Zr3Sc5Si8 (C2); SevenNet-0 (machine-learned potential); formation energy per atom: -0.87 eV/atom
In2GaAlN4 (Pm), +1% uniaxial strain along [001]; HSE06@PBE; calculated band gap: 1.70 eV
Na2TaNbO6 (P4/mmm), at 12 GPa; rSCAN; volume per atom: 11.8 Å³/atom
Ni4GeSi (Pmc21); r²SCAN+rVV10; average DOS within approximately ±0.4 eV of the Fermi level: 0.413 states/eV per atom
Mg3Ag2Se4 (P-43m); PBE+D3(BJ); lowest zone-center optical phonon frequency (negative if imaginary): 31.70 cm-1
CdZnS2 (R3m), -0.8% uniaxial strain along [0001]; r²SCAN; mean transverse normal strain: 0.255 %
ScInN2 (P4/mmm); DFT-LDA; lowest zone-center optical phonon frequency (negative if imaginary): 152.1 cm-1
TiPt3SSe7 (Pm); PBE+D3(BJ) (remark: doubtful: it relaxed to a cell whose proportions differ from the given one's by over 8%); average DOS within approximately ±0.4 eV of the Fermi level: 0.260 states/eV per atom
Li2IrO3 (C2/m); SevenNet-0 (machine-learned potential); volume per atom: 13.2 Å³/atom
Ir2PtPdSi4 (Pm); SevenNet-l3i5 (machine-learned potential) (remark: without LO-TO splitting); highest phonon wavenumber at q = 0 (without LO–TO splitting): 394 cm-1
BiPb2TaO6 (Fm-3m); DFT-LDA; formation energy per atom: -1.96 eV/atom
Ta2Nb2AsP3 (C2); GGA-PBEsol; d_min(P–first shell): 2.506 Å; first-shell P bond distance (max.): 2.552 Å
Ag2TaNbO6 (R-3); HSE06@PBE; calculated band gap: 3.42 eV
LuScO3 (I4/mcm), on the lattice of BiScO3; GGA-PBEsol; calculated lowest direct band-gap energy E_dir: 2.173 eV
BiTlSe2 (R-3m); r²SCAN (remark: without LO-TO splitting); highest phonon wavenumber at q = 0 (without LO–TO splitting): 148 cm-1
NiCu2Zn (P4/mmm), +1.5% uniaxial strain along [001]; GGA-PBE; lowest zone-center optical phonon frequency (negative if imaginary): 154.8 cm-1
GaAlN2 (R-3m); PET-OMat-S (machine-learned potential); volume per atom: 9.1 Å³/atom
LiNbO3 (C2/m); GGA-PBE; unit-cell parameter a: 5.090 Å; b: 9.760 Å; c-axis length: 5.154 Å; mass per unit volume: 3.889 g/cc; average nearest-neighbour interatomic distance: 1.973 Å; conventional-cell β: 99.58 deg; vs lab value: LiNbO3 (trigonal 3m, R3c): density 4.64 g/cm³ (single crystal)
HfWSiPd (Pmmm), at 2.5 GPa; SevenNet-l3i5 (machine-learned potential) (remark: doubtful: it relaxed to a cell whose proportions differ from the given one's by over 8%; without LO-TO splitting); highest phonon wavenumber at q = 0 (without LO–TO splitting): 260 cm-1
Zn3STe2 (C222); AM05; hole effective mass (harmonic mean over directions): 0.236 m0
HfZrO4 (P2_1), +2.4% biaxial strain in the (001) plane; GGA-PBEsol; volume per atom: 11.5 Å³/atom
CuInP2Se6 (P-31c), +0.75% biaxial strain in the (0001) plane; PBE+D3(BJ); unit-cell parameter a: 6.405 Å; c-axis length: 12.93 Å; mass per unit volume: 5.161 g/cc; average nearest-neighbour interatomic distance: 2.319 Å; d_min(Se–first shell): 2.217 Å; first-shell Se bond distance (max.): 2.217 Å; vs lab value: unstrained CuInP2Se6 (trigonal, P-31c): a = 6.392 Å
MgGaAlSe4 (I-4); GGA-PBEsol; hole effective mass (harmonic mean over directions): 0.644 m0
InMnF4 (P-43m); GGA-PBEsol (remark: not the ground state); calculated band gap: 0.00 eV